First-principles data

Compound	Case	Method	Remark	C_Q(⁷¹Ga) [MHz]
amorphous InGaZnO4 (cooled at 3 K/ps)	Ga atom (bonded to 5 O; 3.67 Å from the defect) at interstitial H (charge +1; as a hydroxyl; nearest metals Ga at 2.3 Å, Ga at 2.7 Å, In at 2.8 Å, Zn at 2.9 Å and In at 3.0 Å)	HSE06 on r²SCAN geometries	such values missed their lab check; a learned potential made the glass; includes a lasting rearrangement of the glass	14.7